Computed values

[optB88-vdW//rev-vdW-DF2] H transfer to the surface (SiH2Cl2* → SiHCl2* + H*) on the Si-terminated TaSi2(10-12) slab with a preadsorbed I layer of 6.5 atoms nm⁻², in-plane cell area 1.53 nm² (remark: the same calculation in rev-vdW-DF2 missed its lab check on clean surfaces' barriers; the surface itself rearranges; the layer rearranges into a higher form than its reference, and a lower one may exist; an adsorbed state may be short-lived; the barrier may be too high, as the path starts above the reactants' lowest state; the search may have missed a lower arrangement of the layer): Ea,rev (from separately adsorbed products) = 1.94 eV